With optB86b-vdW, we obtain for a bilayer of GaSe-type Ga2SSe (Se-Ga-Ga-S from the bottom) on GaSe midway between AbbA BaaB and AbbA CbbC stacking (registry given bottom first, anions in caps, strained to a shared lattice constant a) (remark: not checked against measurements) an electrostatic potential difference (vacuum above minus vacuum below) of -263.9 mV.
With HSE06-D3(BJ) on r²SCAN+rVV10 geometries, we obtain for PtSSe stacked AbC AcB on a PtSe2 layer, its Se side down and S side up (Se-Pt-S) (registry given bottom first, anions in caps, strained to a shared lattice constant a) (remark: not checked against measurements) an electrostatic potential difference (vacuum above minus vacuum below) of -666.4 mV.
With optB86b-vdW, we obtain for a bilayer of GaSe-type Ga2SeTe (Se-Ga-Ga-Te from the bottom) on ZrSe2 in AbC CbbC stacking (registry given bottom first, anions in caps, strained to a shared lattice constant a) (remark: not checked against measurements; rough, as the gap is nearly or fully closed) an electrostatic potential difference (vacuum above minus vacuum below) of 503.1 mV.
With rev-vdW-DF2, we obtain for a bilayer of α-In2Se3-type In2Te3 (fourfold side down) in AbBcA BaAcB stacking (site order: bottom to top, uppercase = anion) (remark: not checked against measurements; rough, as the gap is nearly or fully closed; a layer's own planes slip at some shifts, so it may keep its form only by symmetry) an electrostatic potential difference (vacuum above minus vacuum below) of -1356.0 mV, an in-plane rigid-layer mode frequency of 11.2 cm⁻¹ and a rigid-layer breathing mode frequency of 18.6 cm⁻¹.